Calculated properties

## a-InGaZnO<sub>4</sub> at a low density of 5.53 g/cm³, O atom (bonded to 1 In, 2 Ga and 1 Zn; 3.29 Å from the defect) at an O vacancy (charge 0; the missing O was bonded to 2 In, 1 Ga and 1 Zn; nearest metals Zn at 1.5 Å, Ga at 1.6 Å, In at 2.3 Å, In at 2.6 Å and Zn at 3.8 Å)
r2SCAN results
remark: such values missed their lab check; a learned potential made the glass; the sign means little, as η is near 1
electric quadrupole coupling constant C_Q of the O-17 nucleus: -2.76 MHz
EFG tensor asymmetry: 0.96